DFT results

Within r²SCAN, double perovskite NbAlSr2O6 ((001)-plane biaxial strain: +3%, cell clamped out of plane) is found to have an E_strained − E_unstrained of 26.12 meV/atom and a half-trace of the in-plane stress tensor (compression negative) of 10.88 GPa.

intermetallic MoMn2Al5 in I4/mmm (-1.5% [100] uniaxial strain) was studied in HSEsol (remark: doubtful), where its E_strained − E_unstrained equals 1.607 meV/atom and its uniaxial stress (tension positive) equals -2.377 GPa.

Within r²SCAN, CdLi2SiTe4 in I-42m (-2.25% axial strain along [001] at fixed cross-section) is found to have an E_strained − E_unstrained of 2.073 meV/atom and a uniaxial stress (tension positive) of -0.895 GPa.

Within r²SCAN, Ta2SnO6 in C2/c (-4.5% biaxial strain in the (010) plane, other dimensions held) (remark: doubtful: two programs disagree under PBEsol) is found to have an E_strained − E_unstrained of 50.41 meV/atom.